First-principles data

When Mg_Al–V_N complex at the 180° (11-20) domain wall in wurtzite AlN (armchair inversion domain boundary, charge state +2, defect pair at (0.333, 0.667, 0) and (-0.333, 0.333, 0) in the nonpolar parent cell, wall area 107 Å² per pair, wall kept planar during motion) is calculated with r2SCAN on r2SCAN+rVV10 geometries (remark: not checked against measurements), the clean-wall barrier for an equal wall area is 2.048 eV.